With r²SCAN, we obtain for an O atom (bonded to 1 In, 1 Ga and 1 Zn; 3.09 Å from the defect) at an O vacancy (charge +2; the missing O was bonded to 1 In and 2 Zn; nearest metals In at 2.3 Å, Zn at 2.5 Å, Zn at 2.8 Å, Ga at 3.2 Å and Ga at 3.4 Å) in amorphous InGaZnO4 of low density (4.75 g/cm³) (remark: not checked against measurements; a learned potential made the glass; without the cell's charged background, about 0.2 eV higher per unit of positive charge; with the core hole its sign may differ) an initial-state O 1s binding-energy shift (relative to its element's mean in the defect-free film) of 0.31 eV and an initial-state O 1s binding-energy shift (relative to the same atom without the defect) of 0.41 eV.